Ru(acac)3–HI–H$_2$ thermal ALD process for Ru on Ru(0001), doses: 10 Pa for 2 s then 100 Pa for 10 s then 100 Pa for 10 s, with 5 s purges, acac: acetylacetonate
functional: a mean-field microkinetic model on r²SCAN+rVV10//rev-vdW-DF2 (worse than guessing on published processes)
remark: this model missed its lab check; the model has no sink for the precursor's carbon, so any that stays limits growth; self-limited growth, with solid C favoured
net Ru growth per cycle (200 °C): 0.29 atoms/nm²

thermal ALD of RuSi on Ru/Si-terminated CsCl-type RuSi(110) from Ru(chd)(CO)3, then SiH3CH3, doses: 10 Pa for 2 s then 100 Pa for 10 s, with 5 s purges, chd: 1,3-cyclohexadiene
functional: a mean-field microkinetic model on optB88-vdW//rev-vdW-DF2 (worse than guessing on published processes)
remark: this model missed its lab check; growth from the precursor alone may be false; the model has no sink for the precursor's carbon, so any that stays limits growth; no growth of RuSi, with solid C favoured; that may be false, as this functional puts deposition too far uphill
net Ru growth per cycle (200 °C): 0.00 atoms/nm²
net Si growth per cycle (200 °C): 0.00 atoms/nm²
net Ru growth per cycle (400 °C): 0.12 atoms/nm²
net Si growth per cycle (400 °C): 0.18 atoms/nm²